First-principles data

r2SCAN meta-GGA predicts that an O atom (neighbours Zn at 1.95 Å (which has 4 O), Zn at 1.98 Å (4 O), Zn at 1.99 Å (3 O), Zn at 2.00 Å (4 O); 2.34 Å from the defect) at an O vacancy (charge 0; the missing O was bonded to 1 In and 3 Zn; nearest metals In at 1.5 Å, Zn at 1.8 Å, Zn at 1.9 Å, Zn at 2.6 Å and Zn at 3.0 Å) in amorphous indium gallium zinc oxide with an atomic ratio of In:Ga:Zn = 5:1:6 (remark: not checked against measurements; a learned potential made the glass; with the core hole its sign may differ) has an initial-state O 1s core-level shift (CLS) from the mean O binding energy in the defect-free film of 0.47 eV and an O 1s binding energy shift in the initial-state approximation, relative to the same atom without the defect of 0.42 eV.

r2SCAN meta-GGA predicts that an O atom (bonded to 1 Ga and 3 Zn; 3.69 Å from the defect) at interstitial H (charge +1; as a hydroxyl; nearest metals Zn at 2.5 Å, Zn at 2.5 Å, Zn at 2.5 Å, Zn at 2.9 Å and Ga at 2.9 Å) in amorphous gallium zinc oxide with an atomic Ga:Zn ratio of 1:2 (remark: not checked against measurements; a learned potential made the glass; without the cell's charged background, about 0.2 eV higher per unit of positive charge; with the core hole its sign may differ) has an initial-state O 1s core-level shift (CLS) from the mean O binding energy in the defect-free film of 1.10 eV and an O 1s binding energy shift in the initial-state approximation, relative to the same atom without the defect of 0.06 eV.

r2SCAN meta-GGA gives an O atom (bonded to 4 In; 3.01 Å from the defect) at interstitial H (charge +1; as a hydroxyl; nearest metals In at 2.6 Å, In at 2.8 Å, In at 2.9 Å, In at 3.2 Å and In at 3.3 Å) in In2O3 with an amorphous structure (remark: not checked against measurements; a learned potential made the glass; without the cell's charged background, about 0.2 eV higher per unit of positive charge; with the core hole its sign may differ) an initial-state O 1s core-level shift (CLS) from the mean O binding energy in the defect-free film of 0.51 eV and an O 1s binding energy shift in the initial-state approximation, relative to the same atom without the defect of 0.07 eV.

r2SCAN meta-GGA gives an O atom (bonded to 1 In, 1 Ga and 1 Zn; 3.60 Å from the defect) at an O vacancy holding two H (charge +2; as one H on metal and a hydroxyl; the missing O was bonded to 1 Ga and 2 Zn; nearest metals Ga at 2.1 Å, Zn at 2.2 Å, Zn at 2.5 Å, Zn at 3.3 Å and Ga at 3.9 Å) in InGaZnO4 in a low-density amorphous state at 5.53 g/cm³ (remark: not checked against measurements; a learned potential made the glass; without the cell's charged background, about 0.2 eV higher per unit of positive charge; with the core hole its sign may differ) an initial-state O 1s core-level shift (CLS) from the mean O binding energy in the defect-free film of 0.15 eV and an O 1s binding energy shift in the initial-state approximation, relative to the same atom without the defect of 0.06 eV.

r2SCAN meta-GGA predicts that an O atom (bonded to 3 In and 1 Ga; 2.92 Å from the defect) at an O vacancy (charge 0; the missing O was bonded to 3 In and 1 Ga; nearest metals Ga at 1.5 Å, In at 1.8 Å, In at 2.4 Å, In at 3.3 Å and Ga at 3.3 Å) in amorphous In-Ga oxide (In:Ga = 3:1) (remark: not checked against measurements; a learned potential made the glass; with the core hole its sign may differ) has an initial-state O 1s core-level shift (CLS) from the mean O binding energy in the defect-free film of 0.28 eV and an O 1s binding energy shift in the initial-state approximation, relative to the same atom without the defect of 0.07 eV.

r2SCAN meta-GGA gives an O atom (bonded to 1 In, 1 Ga and 1 Zn; 2.74 Å from the defect) (the lower in shift of 2 such) at an O vacancy (charge +2; the missing O was bonded to 1 In and 2 Ga; nearest metals In at 2.0 Å, Ga at 2.6 Å, Ga at 2.7 Å, Zn at 3.1 Å and Zn at 3.3 Å) in amorphous indium gallium zinc oxide with an atomic ratio of In:Ga:Zn = 2:1:1 (remark: not checked against measurements; a learned potential made the glass; without the cell's charged background, about 0.2 eV higher per unit of positive charge; with the core hole its sign may differ) an initial-state O 1s core-level shift (CLS) from the mean O binding energy in the defect-free film of 0.05 eV and an O 1s binding energy shift in the initial-state approximation, relative to the same atom without the defect of 0.39 eV.

r2SCAN meta-GGA predicts that an O atom (bonded to 2 In and 2 Ga; 3.04 Å from the defect) at an O vacancy holding one H (charge +1; as H on metal; the missing O was bonded to 2 In and 1 Ga; nearest metals In at 2.0 Å, In at 2.1 Å, Ga at 2.8 Å, In at 3.1 Å and Ga at 3.2 Å) in amorphous indium gallium oxide with an atomic In:Ga ratio of 2:1 (remark: not checked against measurements; a learned potential made the glass; includes a lasting rearrangement of the glass; without the cell's charged background, about 0.2 eV higher per unit of positive charge; with the core hole its sign may differ) has an initial-state O 1s core-level shift (CLS) from the mean O binding energy in the defect-free film of 0.07 eV and an O 1s binding energy shift in the initial-state approximation, relative to the same atom without the defect of -0.18 eV.

r2SCAN meta-GGA predicts that an O atom (bonded to 3 In and 1 Zn; 3.60 Å from the defect) at an O vacancy (charge 0; the missing O was bonded to 3 In and 1 Zn; nearest metals Zn at 1.6 Å, In at 2.0 Å, In at 2.2 Å, In at 2.4 Å and In at 3.6 Å) in amorphous indium gallium zinc oxide with an atomic ratio of In:Ga:Zn = 5:1:3 (remark: not checked against measurements; a learned potential made the glass; it may ionize in a larger cell; with the core hole its sign may differ) has an initial-state O 1s core-level shift (CLS) from the mean O binding energy in the defect-free film of -0.05 eV and an O 1s binding energy shift in the initial-state approximation, relative to the same atom without the defect of -0.02 eV.